a mean-field microkinetic model on optB88-vdW//rev-vdW-DF2 (worse than guessing on published processes) run on thermal ALD of Rh on Rh(111) from Rh(hfac)(CO)2, then O3, doses: 10 Pa for 2 s then 100 Pa for 10 s, with 5 s purges, hfac: hexafluoroacetylacetonate (remark: this model missed its lab check; the model has no sink for the precursor's carbon, so any that stays limits growth; self-limited growth) finished: net Rh growth per cycle (400 °C) = 5.2 atoms/nm²